Simulation summary

We ran ωB97M-V//r2SCAN+rVV10 on the reaction Zn(CO)* + CO(g) → Zn(CO)2* at a top Zn atom (originally bonded to 4 F and 1 O) on F-terminated wurtzite ZnO(10-10) with 11.9 F/nm² (surface unit cell of 1.34 nm²) (remark: not checked against measurements; a state may be metastable; the surface is metastable, as it has a lower form) and found that its reaction energy for uptake of the ligand is -0.53 eV.
When the reaction ScCl* + F* + SiCl4(g) → ScCl2* + SiFCl3(g) at a top Sc atom (originally bonded to 6 F) on ScF3(100) at its sixfold site (1.62 nm² cell) is calculated with RPBE//r2SCAN+rVV10 (remark: not checked against measurements), the reaction energy for uptake of the ligand is 0.15 eV.
We ran rev-vdW-DF2//r2SCAN+rVV10 on the reaction Hf(Me2amd)* + H(Me2amd)(g) → Hf(Me2amd)2* + H* (on O) (Me2amd = N,N'-dimethylacetamidinate) at a top Hf atom (originally bonded to 5 O) on clean surface of amorphous HfO<sub>2</sub> (surface unit cell of 1.19 nm²) (remark: not checked against measurements; a state may be metastable; one patch of a glass that a learned potential made) and found that its reaction energy for uptake of the ligand is -0.23 eV.
We ran ωB97M-V//r2SCAN+rVV10 on the reaction AlH* + F* + SiH4(g) → AlH2* + SiH3F(g) at a top Al atom (originally bonded to 3 F and 3 O) on fluorinated (0001)-oriented alpha-phase Al<sub>2</sub>O<sub>3</sub>, fluorine areal density 10.2×10¹⁴ cm⁻² (after surface restructuring, in a cell of 1.37 nm²) (remark: not checked against measurements; a state may be metastable; the starting site has a lower form; the surface has many rebuilt forms, and lower ones may exist) and found that its reaction energy for uptake of the ligand is 1.65 eV.
We ran ωB97M-V//r2SCAN+rVV10 on the reaction In(acac)* + Hacac(g) → In(acac)2* + H* (on O) at a top In atom (originally bonded to 5 O) on clean bixbyite In<sub>2</sub>O<sub>3</sub>(111) (surface unit cell of 1.78 nm²) (remark: not checked against measurements; a state may be metastable) and found that its reaction energy for uptake of the ligand is -1.26 eV.
When the reaction Zn* + F* + H(Me2amd)(g) → Zn(Me2amd)* + HF(g) (Me2amd = N,N'-dimethylacetamidinate) at a top Zn atom (originally bonded to 5 F) on (110) ZnF<sub>2</sub> (surface unit cell of 1.65 nm²) is calculated with ωB97M-V//r2SCAN+rVV10 (remark: not checked against measurements), the reaction energy for uptake of the ligand is -0.25 eV.
We ran HSE06-D3(BJ)//r2SCAN+rVV10 on the reaction AlCl2* + F* + HCl(g) → AlCl3* + HF(g) at the added Al atom (originally bonded to 5 F) on α-AlF<sub>3</sub>(01-12) with a single AlF<sub>3</sub> ad-unit (surface unit cell of 1.92 nm²) (remark: not checked against measurements; a state may be metastable) and found that its reaction energy for uptake of the ligand is 0.37 eV.
We ran r2SCAN+rVV10 on the reaction HfBr2* + F* + HBr(g) → HfBr3* + HF(g) at the added Hf atom (originally bonded to 6 F) on HfF<sub>4</sub>(100) slab with one more HfF<sub>4</sub> unit (surface unit cell of 1.52 nm²) (remark: not checked against measurements) and found that its reaction energy for uptake of the ligand is 0.30 eV.
When the reaction Ni* + Hacac(g) → Ni(acac)* + H* (on O) at a top Ni atom (originally bonded to 5 O) on (100)-oriented NiO with a clean surface (surface unit cell of 1.38 nm²) is calculated with r2SCAN+rVV10 (remark: not checked against measurements), the reaction energy for uptake of the ligand is -1.37 eV.
When the reaction Hf(Me2amd)2* + F* + H(Me2amd)(g) → Hf(Me2amd)3* + HF(g) (Me2amd = N,N'-dimethylacetamidinate) at a top Hf atom (originally bonded to 6 F) on (100) HfF<sub>4</sub> (surface unit cell of 1.52 nm²) is calculated with ωB97M-V//r2SCAN+rVV10 (remark: not checked against measurements; a state may be metastable), the reaction energy for uptake of the ligand is 0.89 eV.
We ran r2SCAN+rVV10 on the reaction Cu* + PMe3(g) → Cu(PMe3)* at a top Cu atom (originally bonded to 4 Cl) on CuCl2(001) (1.67 nm² cell) (remark: not checked against measurements; a lower magnetic state may exist; a state may be metastable) and found that its reaction energy for uptake of the ligand is -0.89 eV.
When the reaction Al(CH3)2* + F* + CH4(g) → Al(CH3)3* + HF(g) at a top Al atom (originally bonded to 4 F and 2 O) on amorphous AlOF (in a rebuilt form of the surface, 1.39 nm² cell) is calculated with r2SCAN+rVV10 (remark: not checked against measurements; a state may be metastable; one site of one small amorphous model), the reaction energy for uptake of the ligand is 4.05 eV.
We ran RPBE//r2SCAN+rVV10 on the reaction Ru(CO)2* + CO(g) → Ru(CO)3* at the added Ru atom (originally bonded to 3 Ru) on Ru(0001) + adatom (surface unit cell of 1.57 nm²) (remark: not checked against measurements; a state may be metastable; its electronic state is in doubt) and found that its reaction energy for uptake of the ligand is -1.37 eV.
When the reaction Co(Me2amd)* + Cl* + H(Me2amd)(g) → Co(Me2amd)2* + HCl(g) (Me2amd = N,N'-dimethylacetamidinate) at a top Co atom (originally bonded to 5 Cl) on (10-14) CoCl<sub>2</sub> (surface unit cell of 1.49 nm²) is calculated with HSE06-D3(BJ)//r2SCAN+rVV10 (remark: not checked against measurements; another spin state is close in energy), the reaction energy for uptake of the ligand is 0.54 eV.
When the reaction La* + N2H4(g) → La(N2H4)* at a top La atom (originally bonded to 9 F) on (0001) LaF<sub>3</sub> (surface unit cell of 1.33 nm²) is calculated with RPBE//r2SCAN+rVV10 (remark: not checked against measurements), the reaction energy for uptake of the ligand is -0.46 eV.
We ran RPBE//r2SCAN+rVV10 on the reaction Mg* + CH3CN(g) → Mg(CH3CN)* at a top Mg atom (originally bonded to 5 Cl) on MgCl2(10-14) (1.56 nm² cell) (remark: not checked against measurements) and found that its reaction energy for uptake of the ligand is -0.47 eV.